DFT results

Crystal & Symmetry & System & Theory & Remark & Result \\
\hline
Al_5 cluster on the clean InP(110) surface & - & unreacted on the surface & rev-vdW-DF2 & the same calculation in r2SCAN+rVV10 missed its lab check; may include a change of the surface itself; rests on an intact structure that is metastable against reacting with the surface; the flat form isn't level & energy of the heaped or upright form less the flat-lying form 0.20 eV \\
diamond-cubic Ge & Fd-3m & Zr on Ge's site, in its lowest form at each charge & DD-r2SCAN & - & lowest principal value of the force dipole tensor at defect charge q = 0 (positive when it dilates the crystal) -7.1 eV; middle principal value of the elastic dipole tensor P$_{ij}$ at q = 0 (positive = expands the crystal) 7.9 eV; largest principal value of the elastic dipole tensor in charge state 0 (positive for lattice expansion) 7.9 eV \\
S substituting for Co at the coincidence interface of Si-terminated CoSi2(111) with Ru(0001) & - & substituting on the most open Co site, one solute atom per 0.86 nm², matched at 7:13 surface cells, rotated by 5.2°, Ru strained by 2% and 2% & r2SCAN & not checked against measurements; an idealized interface, with no sites tried inside the Ru & segregation energy E$_{seg}$ (zero: solute substituting in bulk CoSi$_2$, negative: bound) -0.40 eV \\
ferroelectric Pca2_1 Hf$_{0.5}$Zr$_{0.5}$O$_2$(111) film sandwiched between Ru(0001) electrodes under short-circuit conditions & - & 6 cation planes thick, ordered alloy, hcp Ru strained to fit the film, abrupt single-domain model, polarization counted from cubic fluorite, with 1/2 O added and 1/2 H added for each outermost cation at its top interface, polarized away from the top interface, at the interface that the polarization points toward & r2SCAN+rVV10 & not checked against measurements & N$_{contacts}$/A for O(film)–Ru(electrode) 6.6 per nm²; closest O(film)···Ru(electrode) contact 2.04 Å; average O(film)–Ru(electrode) contact distance 2.08 Å; N$_{contacts}$/A for Zr(film)–Ru(electrode) 17.7 per nm²; closest Zr(film)···Ru(electrode) contact 2.97 Å; average Zr(film)–Ru(electrode) contact distance 3.42 Å \\
Σ83 (735)[11-2] symmetric tilt grain boundary in diamond-cubic Si & - & - & HSE06 & not checked against measurements; the cut leaves faces that lie above the crystal's plain ones & work of separation (W$_{sep}$) 2.58 J m⁻² \\
SiClF* ⟶ SiCl* + F* at the Ni-terminated (100) facet of δ-phase Ni$_2$Si (lattice constants b < a < c) & - & - & harmonic transition-state theory on RPBE//rev-vdW-DF2 & - & log10 k$_f$(200 °C) in s⁻¹ 2.4; log10 k$_f$(300 °C) in s⁻¹ 4.2; log10 k$_f$(400 °C) in s⁻¹ 5.5; log₁₀(k_−1/s⁻¹), reverse step, per site with θ = 1 for each reacting adsorbate, T = 300 °C 6.5 \\
zinc blende gallium(III) arsenide & - & As$_{\mathrm{Ga}}$–V$_{\mathrm{Ga}}$ center, most stable geometry for each charge state & r2SCAN & - & lowest principal elastic dipole moment at charge -2 and E$_F$ = E$_v$ (positive sign: defect expands the lattice) -5.1 eV; middle eigenvalue of the elastic dipole tensor, charge state -2, E$_F$ at the valence band maximum (positive for lattice expansion) -3.8 eV; largest principal value of the elastic dipole tensor in charge state -2 with the Fermi level at the VBM (positive for lattice expansion) -3.4 eV \\
single Re atom on free-standing graphene with a mono-H-terminated divacancy (4 rim atoms, one H each) & - & - & HSE06+rVV10 on r2SCAN+rVV10 geometries & the same calculation in r2SCAN+rVV10 missed its lab check; a second code binds it more weakly; a lower state that displaces an atom of the sheet isn't counted & −ΔE$_{ads}$ at the most stable site, relative to the free atom 2.49 eV \\
gas-phase reaction MoF5 → MoF4 + F & - & - & CCSD(T)//PBE0-D3(BJ) & - & enthalpy change for the reaction at 298 K 384.4 kJ/mol \\
initially bare Mo(100), after adsorbing 1.3 N per nm² & - & 0.79 nm² cell & r2SCAN+rVV10 & r2SCAN+rVV10's magnetism here may be an artefact & avg. Bader partial charge prior to modification, surface Mo binding 1 added N -0.07 e; ⟨q$_{Bader}$⟩ after modification, surface Mo coordinated by 1 added N 0.25 e; ⟨d(Mo–Mo)⟩ of the intact back bonds before modification for surface Mo bonded to 1 of the added N atoms 2.709 Å; mean bond distance from surface Mo carrying 1 added N to its back-bonded Mo neighbours, intact bonds, after modification 2.763 Å \\
pararammelsbergite (nickel diarsenide) & - & r²SCAN geometry, a < b < c setting & r2SCAN+SOC & - & product of bulk resistivity and electron mean free path for current along a, with constant mean free path 65.7 ×10⁻¹⁶ Ω m²; ρ₀λ product along b (constant mean free path approximation) 60.0 ×10⁻¹⁶ Ω m²; resistivity–mean free path product for transport along c, constant-λ approximation 47.2 ×10⁻¹⁶ Ω m²; ρλ (constant λ, from direction-averaged σ) 56.5 ×10⁻¹⁶ Ω m² \\
gaseous ClCN & - & name: cyanogen chloride & r2SCAN-D4//ωB97X-D3(BJ) & not checked against measurements & VDE of the anion 3.91 eV \\